r2SCAN ΔSCF on HSE06 geometries gives a Si atom (bonded to 2 O at 1.64 to 1.65 Å and 2 Si at 2.32 to 2.34 Å; 0.7 Å from the defect's centre; 0.9 Å into the Si from the interface) at a regular Si-Si bond with added H (charge 0; spin moment 1 μB; 0.5 Å into the Si from the interface) in a stack of Si(001) with an overlayer of SiO2 (model 3) (remark: atoms' shifts narrowly missed their lab check; one small model of the interface; the mean of any spin-split line; the passivant doesn't stay bonded at the defect; the named bond stays whole, and another breaks; the frozen core made Si's shifts 12% too large in test molecules) a Si 2p CLS vs. the average BE inside defect-free Si of 1.79 eV.